Compound, System, Theory, Remark, "Energy difference from the polar Pca2_1 film, E − E_film(Pca2_1) [meV per formula unit]"
Ba-doped tetragonal (P42/nmc) Hf0.5Zr0.5O2 with Ba on 3.12% of cation sites and compensating vacancies on 1.56% of O sites, "εxx = εyy = +1% referred to the polar phase's (111) plane, this phase's own lowest-energy orientation, one SQS realization, Zr16Hf15BaO63", DFT (LDA), "the same calculation in r2SCAN+rVV10 missed its lab check; the tetragonal cell is distorted, and is tetragonal only on average", 36.3
"ZrO2 in the antipolar orthorhombic phase, space group Pbca (No. 61)", "in-plane cell vectors of the polar phase's (101) plane scaled by -3% biaxial strain, own orientation of lowest energy", DFT-PBEsol, not checked against measurements, -24.8